DFT results

At the DFT (PBEsol) level, the band of the Si-O stretch of OH bonded to Si (mixed with the motion of the slab's own bonds; one mode per cell) at the reacting site after the step O-HfCl3* + NH3 → O-HfCl2(NH2)* + HCl (earlier: HfCl4 binds at O-H and loses Cl as HCl) on OH-terminated α-cristobalite SiO2(101) with 4.9 single Si-OH groups per nm² (1.6 nm² cell) (remark: such values missed their lab check in r2SCAN+rVV10; the product may have lower forms) shows a harmonic frequency of 958 cm⁻¹.

At the rev-vdW-DF2 level, the band of the umbrella of CH3 bonded to Si (9 modes per cell) on Si(111), with one CH3 on each top Si atom (1.2 nm² cell) shows an intensity-weighted ⟨ν̃_harm⟩ of 1236 cm⁻¹.

According to r2SCAN+rVV10, the band of the antisymmetric Hf-O stretch of O bonded to two Hf (mixed with the antisymmetric Hf-O stretch of O bonded to three Hf; one mode per cell) at the reacting site after the step O-H* + O-HfCl3* → (O)2HfCl2* + HCl (earlier: HfCl4 binds at O-H and loses Cl as HCl) on hydroxylated monoclinic HfO2(-111), with 2.3 terminal OH and 2.3 bridging OH per nm² (1.3 nm² cell) (remark: such values missed their lab check in r2SCAN+rVV10; the product may have lower forms) has a harmonic frequency of 822 cm⁻¹ and a harmonic wavenumber after deuteration (H → D) of 822 cm⁻¹.

At the PBEsol at r2SCAN's lattice level, the complex formed by the O interstitial and Be on the Si site in 4H-carborundum (4H polytype, charge -2, Cs symmetry, local vibrational mode: the 3rd highest of 5, mostly of atoms other than the defect's O and Be, in a phonon gap) (remark: its lab check passed, but had no case like this) shows a harmonic vibrational frequency of 686 cm⁻¹.

According to HSE06-D3(BJ), the band of the symmetric N-H stretch of hydrogen-bonded NH2 bonded to Si (6 modes per cell) on β-Si3N4(10-10) with 4.5 NH2 and 4.5 NH per nm² (1.3 nm² cell) (remark: such values missed their lab check in r2SCAN+rVV10) has an intensity-weighted ⟨ν̃_harm⟩ of 3466 cm⁻¹.

At the rev-vdW-DF2 level, the band of the O-C stretch of CH3 bonded to O (the lower in wavenumber of 2 such; 2 modes per cell) at the reacting site after the step O-H* + Hf(OMe)4 → O-Hf(OMe)3* + MeOH on hydroxylated α-Al2O3(0001) slab bearing 15.3 bridging OH per square nanometer of surface (1.4 nm² cell) (remark: such values missed their lab check in r2SCAN+rVV10; the product may have lower forms) shows an intensity-weighted ⟨ν̃_harm⟩ of 1080 cm⁻¹.

According to r2SCAN meta-GGA, the complex formed by Ti on the Mg site and B on the Mg site in MgO (magnesium monoxide) (charge +2, C1 but nearly Cs symmetry, local vibrational mode: the 3rd highest of 4, mostly of atoms other than the defect's B) (remark: its lab check passed, but had no case like this) has a harmonic vibrational frequency of 862 cm⁻¹ and a harmonic LVM frequency for ¹⁰B instead of ¹¹B at the defect B site of 864 cm⁻¹.

According to ωB97X-D3(BJ), gaseous FeO(OH)⁺ (quintet, cation of: hydroxooxoiron) has a harm. freq. (mode 1/6, ascending) of 256 cm⁻¹, a harm. freq. (mode 2/6, ascending) of 486 cm⁻¹, a harm. freq. (mode 3/6, ascending) of 781 cm⁻¹, a harm. freq. (mode 4/6, ascending) of 850 cm⁻¹, a harm. freq. (mode 5/6, ascending) of 1030 cm⁻¹ and a harm. freq. (mode 6/6, ascending) of 3763 cm⁻¹.

At the DFT (PBEsol) level, the band of the C-H stretch of CH2 bonded to C and N (mixed with the symmetric C-H stretch of CH3 bonded to N; the lower in wavenumber of 2 such; one mode per cell) at the reacting site after the step O-H* + Hf(NEtMe)4 → O-Hf(NEtMe)3* + HNEtMe on Ge(100)-2×1 saturated with one OH and one H per dimer (OH groups aligned on one side of the row) (1.3 nm² cell) (remark: the product may have lower forms) shows a harmonic frequency of 2866 cm⁻¹.

According to RPBE at r2SCAN's lattice, the complex formed by the H interstitial and an O monovacancy in cassiterite (tin(IV) oxide) (charge +1, C2v symmetry, local vibrational mode: the highest of 3) (remark: the H fills the vacancy) has a harmonic vibrational frequency of 1109 cm⁻¹.

According to ωB97X-D3(BJ), gaseous SiCl(OH) (name: chloro(hydroxo)silicon) has a harm. freq. (mode 1/6, ascending) of 271 cm⁻¹, a harm. freq. (mode 2/6, ascending) of 490 cm⁻¹, a harm. freq. (mode 3/6, ascending) of 520 cm⁻¹, a harm. freq. (mode 4/6, ascending) of 798 cm⁻¹, a harm. freq. (mode 5/6, ascending) of 912 cm⁻¹ and a harm. freq. (mode 6/6, ascending) of 3864 cm⁻¹.